Formula & Case & Theory & Remark & net Bader charge of the tungsten atom in the ground state [e] & QTAIM charge of W in the presence of the core hole, including the hole's charge [e] & Highest minus lowest initial-state W 4f7/2 core-level shift (CLS) among like atoms [eV] \\
\hline
bare W(110) surface & surface W atom (bonded to 10 W, and to Cl of the adsorbate; level with the adsorbate-free surface's top heavy atom; one of 4 alike) beside the adsorbed product of the step BCl3 → BCl2* + Cl*, θ = 0.88 nm⁻² & r²SCAN on r²SCAN+rVV10 geometries & the product may have lower forms & 0.11 & -0.45 & 0.10 \\